{"compound": "regular Si-Si bond with added OH near the interface of SiO2 on Si0.75Ge0.25(001) strained to Si", "system": "located in Si0.75Ge0.25, interface 1 at a distance of 1.6 Å", "method": "TASK", "remark": "one site in one model; shallow levels aren't counted; a lower structure may be missing; its depth differs with its charge", "stable defect charge at E_F − E_V = 0, with E_V that of Si0.75Ge0.25 [e]": 1, "thermodynamically stable charge state at E_F = E_CBM in Si0.75Ge0.25 [e]": -1}